DFT results

| formula | space group | method | square root of the a-axis mean-square displacement of Ag at 298 K [angstrom] | root-mean-square displacement of silver atoms along b at 298 K [angstrom] | Ag c-axis RMS displacement at 298 K [angstrom] | square root of the a-axis mean-square displacement of Cd at 298 K [angstrom] | root-mean-square displacement of cadmium atoms along b at 298 K [angstrom] | Cd c-axis RMS displacement at 298 K [angstrom] |
|---|---|---|---|---|---|---|---|---|
| Ag$_2$CdSiTe$_2$Se$_2$ | Fmm2 | r2SCAN+rVV10 | 0.227 | 0.200 | 0.200 | 0.172 | 0.152 | 0.178 |